DFT results

Formula  Symmetry  Functional  Remark  Magnetization M [μB per atom]
Li6MgTe4 (lithium magnesium telluride)  Cmcm, #63  r2SCAN  -  0.00
FHfN  P4/mmm, #123  r2SCAN+rVV10  -  0.00
Cs2CuNbTe4 (cesium copper niobium telluride)  Fddd, #70  r2SCAN  -  0.00
B4BeC4Li2  P21/m, #11  r2SCAN+rVV10  -  0.00
AlIO4Y2  Pbcm, #57  r2SCAN+rVV10  -  0.00
Hf2Zr2O (hafnium zirconium oxide)  P4/mmm, #123  r2SCAN  -  0.00
ZnBe3Te4 (zinc beryllium telluride)  I-42m, #121  r2SCAN+rVV10  -  0.00
Cs10Ge4Te3  P-42m, #111  r2SCAN+rVV10  -  0.00
Tb4Y12As15Te  Im-3m  r2SCAN+rVV10  4f moments left out  0.00
intermetallic Co3Ir  R-3m, #166  r2SCAN  -  0.00
CaN4SrTiZr  P4mm, #99  HSEsol  -  0.00
IrPt3Si2 (iridium platinum silicide)  P-62m, #189  r2SCAN  -  0.00
Li2TaNbO4 (lithium tantalum niobium oxide)  Pmma, #51  r2SCAN+rVV10  -  0.00
sodium silicide (NaSi)  C2/c, #15  r2SCAN+rVV10  -  0.00
Sc2ZrRe3Os2  R-3m  r2SCAN  -  0.00
Rb2GdScO4  Pnnm  r2SCAN+rVV10  -  0.00
intermetallic Ca5Pd2Ga  I4/mcm, #140  r2SCAN  -  0.00
C6Nb7Sb2  P-3m1, #164  r2SCAN  -  0.00
Sc5Ru4Ga  Cmmm  r2SCAN  -  0.00
Cs2(N3)Br  I4/mmm  r2SCAN+rVV10  -  0.00
monoclinic sodium cobalt silicate  -  r2SCAN+U  -  0.00
Li3NbO4  Pnma  r2SCAN  -  0.00
Ba2CuTaNb2O10  P4/mmm  r2SCAN  -  0.00
intermetallic ScMg5  P-3m1, #164  r2SCAN  -  0.00
lead hafnate (PbHfO3)  R-3, #148  HSE06  -  0.00
CdTe2  Pnnm  r2SCAN+rVV10  -  0.00
Pd10InGaAs2  P4/mmm  r2SCAN  -  0.00
LiNb2S4 (lithium niobium sulfide)  R-3m, #166  optB86b-vdW  -  0.00
InO2SSb  Pnma, #62  HSE06+D3  -  0.00
intermetallic Ti2MoAl  Pmma, #51  r2SCAN  -  0.00
AsS7  P1  r2SCAN+rVV10  -  0.00
intermetallic NiCu3Al8  Pm-3m, #221  r2SCAN  -  0.00